compound  symmetry  system  functional  remark  result
Sr2Au7Zn  P-4m2, No. 115  neutral gold vacancy defect (site 4 of 5), 30-atom cell, from the pure elements  optB88-vdW  doubtful: it includes the strain energy of another functional's geometry  ΔE_f 0.5 eV
(11-20)-oriented ordered Cd0.5Zn0.5Se0.75Te0.25 surface  R3m, No. 160  10.5 Å film  GGA-PBEsol  -  calculated direct band gap 1.259 eV
CsNa2Bi  Pmmn  neutral Bi vacancy, 32-atom cell, from the pure elements  GGA-PBEsol  -  ΔE_f 2.3 eV
ordered Ga0.5Al0.5Te0.25Se0.25S0.5  Pm, No. 6  -  HSE06+D3  -  average volume per atom 25 Å^3/atom